Computed values

compound, symmetry, case, theory, result
TiSi, Cmmm, "(100) surface, 9.0 Å film", PBEsol, mean nearest-neighbour distance 2.618 Å; slab thickness d between the centres of the outermost atoms 7.314 Å; minimum nearest-neighbour distance 2.589 Å
Fe3CoNi2, "C2/m, no. 12", "(010) slab, 5.4 Å film", PBE, mean nearest-neighbour distance 2.411 Å; slab thickness d between the centres of the outermost atoms 3.648 Å; minimum nearest-neighbour distance 2.352 Å
SnGeTe2, "P4/mmm, no. 123", "(110) slab, 9.2 Å film", PBEsol, mean nearest-neighbour distance 2.934 Å; slab thickness d between the centres of the outermost atoms 6.114 Å; minimum nearest-neighbour distance 2.788 Å
YCu, Pm-3m, "(110) surface, 14.7 Å film", PBE, mean nearest-neighbour distance 2.890 Å; slab thickness d between the centres of the outermost atoms 12.42 Å; minimum nearest-neighbour distance 2.840 Å
RuIr, "R-3m, no. 166", "(11-20) slab, 6.7 Å film", PBEsol, mean nearest-neighbour distance 2.570 Å; slab thickness d between the centres of the outermost atoms 5.111 Å; minimum nearest-neighbour distance 2.552 Å
Li3InGa, "R3m, no. 160", "(11-20) slab, 9.2 Å film", PBE, mean nearest-neighbour distance 2.733 Å; slab thickness d between the centres of the outermost atoms 7.543 Å; minimum nearest-neighbour distance 2.688 Å
TaW2N3, "P-6m2, no. 187", "(11-20) slab, 5.8 Å film", PBE, mean nearest-neighbour distance 2.097 Å; slab thickness d between the centres of the outermost atoms 4.219 Å; minimum nearest-neighbour distance 2.047 Å
MnGaGe, "P4/nmm, no. 129", "(100) slab, 3.9 Å film", PBE, mean nearest-neighbour distance 2.520 Å; slab thickness d between the centres of the outermost atoms 2.685 Å; minimum nearest-neighbour distance 2.504 Å
KAlTe2, "I4/mcm, no. 140", "(101) slab, 10.7 Å film", PBEsol, mean nearest-neighbour distance 2.802 Å; slab thickness d between the centres of the outermost atoms 9.322 Å; minimum nearest-neighbour distance 2.469 Å
MnP-type PdSi, Pnma, "(001) surface, 12.3 Å film", PBE, mean nearest-neighbour distance 2.445 Å; slab thickness d between the centres of the outermost atoms 11.18 Å; minimum nearest-neighbour distance 2.429 Å
SiO2, -, "(001)-oriented film, about 9 Å thick, with S for the outermost O", PBEsol, mean nearest-neighbour distance 1.662 Å; geometric thickness (center to center of the outermost atoms) 9.283 Å; nearest-neighbour separation between a substitutional atom and the host film 1.938 Å
YBr3, "C2/m, no. 12", "two-dimensional (2D) nanosheet, 2 layers", PBE+D3(BJ), mean nearest-neighbour distance 2.794 Å; geometric thickness (center to center of the outermost atoms) 9.633 Å; average spacing between neighboring layers 6.418 Å
ZrTiN2, "Pmmn, no. 59", "(010) slab, 8.9 Å film", PBE, mean nearest-neighbour distance 2.127 Å; slab thickness d between the centres of the outermost atoms 6.784 Å; minimum nearest-neighbour distance 2.035 Å
ScAlO3, "C2/m, no. 12", "(001) slab, 12.8 Å film", PBE, mean nearest-neighbour distance 1.929 Å; slab thickness d between the centres of the outermost atoms 10.60 Å; minimum nearest-neighbour distance 1.813 Å
ScAlN2, "C2/m, no. 12", "(010) slab, 6.0 Å film", PBEsol, mean nearest-neighbour distance 1.940 Å; slab thickness d between the centres of the outermost atoms 4.824 Å; minimum nearest-neighbour distance 1.861 Å
InPbTe2, "P4/mmm, no. 123", "(110) slab, 6.3 Å film", PBEsol, mean nearest-neighbour distance 2.996 Å; slab thickness d between the centres of the outermost atoms 3.506 Å; minimum nearest-neighbour distance 2.942 Å